Calculated properties

Crystal  Space group  Case  Functional  Remark  Result
ZrHfO4  Pc  H_i-Sr_Hf, orthorhombic (polar), alternately stacked (001) planes of Hf and Zr, defect charge -3, C1 point symmetry  PBEsol at r²SCAN's lattice  -  bond length H-Zr (at the defect) 2.022 Å
CaSi2  R-3m  jump of one host Si atom into a neighboring Si vacancy, 2.43 Å jump with fractional vector -0.33, 0.33, -0.03, from the 6c Si site whose nearest neighbor is Si at 2.43 Å to an equivalent one  DFT-PBEsol  not checked against measurements  energy barrier 0.47 eV